Calculations on a (110)-oriented surface of Bi4Ca12Na3Se3Br9 (Pm-3n, #223) with r²SCAN yield a surface energy of 0.47 J/m2. With r²SCAN, we obtain for the (010) surface of PbIn15Se8S16 (Pm) (remark: perhaps lowered by a distortion) a surface energy of 0.42 J/m2. Calculations on the (112) surface of BaSnSb2 (I4/mcm) with r2SCAN+rVV10 yield a surface energy of 0.59 J/m2. Calculations on a (112)-oriented surface of CoWB (Pnma, #62) (without spin polarization) with r²SCAN yield a surface energy of 3.49 J/m2. With r²SCAN, we obtain for a (211)-oriented surface of SnAl7Cu24 (Pm-3m, #221) a surface energy of 1.57 J/m2. With r²SCAN, we obtain for the (0001) surface of Ni2IrPt (R-3m) a surface energy of 1.02 J/m2. With r²SCAN, we obtain for a (101)-oriented surface of Sn6Ni7Zr6 (C222, #21) a surface energy of 1.88 J/m2. With r²SCAN, we obtain for the (310) surface of Bi10Ge4O23 (P1) a surface energy of 0.59 J/m2. Calculations on the (0001) surface of KGd2H2S2 (P63/mmc) with r²SCAN yield a surface energy of 0.57 J/m2. With r²SCAN, we obtain for a (11-22)-oriented surface of V2Ti3Si3 (P6_3/mcm, #193) a surface energy of 2.38 J/m2. Calculations on a (100)-oriented surface of IrAsTe (P2_13, #198) with r2SCAN+rVV10 yield a surface energy of 1.41 J/m2. Calculations on a (311)-oriented surface of Mg4GeS2 (Fd-3m, #227) with r²SCAN yield a surface energy of 0.44 J/m2.